Computed values

Within r²SCAN, iron incorporated on the silicon sublattice (Fe_Si) in orthorhombic dicobalt silicide (Fe doping level: 25%) is found to have a N(E) within ~0.4 eV of E_F of 0.719 states/eV per atom, a spin polarization around the Fermi energy of -34.29 %, a total spin magnetic moment of the cell of 10.51 μ_B and a maximum spin magnetic moment on a single atom of 2.820 μ_B.

A neutral selenium monovacancy (V_Se) (site 3 of 4) in Se₈TaTiZr₂ [C2/m] (simulation box of 24 atoms) was studied in GFN1-xTB (tight binding) (remark: doubtful: it relaxed to a cell whose proportions differ from the given one's by over 8%), where its N(E) within ~0.4 eV of E_F equals 0.946 states/eV per atom.

Within GGA-PBEsol, a neutral carbon monovacancy (V_C) (next to 6 Ti) in Al₂C₄TaTi₅ [P-3m1] (simulation box of 48 atoms) is found to have a N(E) within ~0.4 eV of E_F of 0.392 states/eV per atom.

AsCaNi₄P₂ [P4/mmm] was studied in r²SCAN, where its N(E) within ~0.4 eV of E_F equals 0.617 states/eV per atom.

Te substituting for Bi in InBi [P63mc] (1 in 18) was studied in GGA-PBEsol, where its N(E) within ~0.4 eV of E_F equals 0.262 states/eV per atom.

Within GGA-PBEsol, a neutral xenon interstitial defect (Xeᵢ) in S₃Zr₂ [P-31c] (simulation box of 40 atoms) is found to have a N(E) within ~0.4 eV of E_F of 0.480 states/eV per atom.

Germanium incorporated on the aluminum sublattice (Ge_Al) (site 4 of 6) in Al₆IrNi₄Pt [P1] (sublattice concentration 1/18) was studied in r²SCAN, where its N(E) within ~0.4 eV of E_F equals 0.363 states/eV per atom.

Within optB88-vdW, chlorine incorporated on the oxygen sublattice (Cl_O) (site 1 of 2) in 6H-barium ruthenate (sublattice concentration 1/18) is found to have a N(E) within ~0.4 eV of E_F of 0.696 states/eV per atom.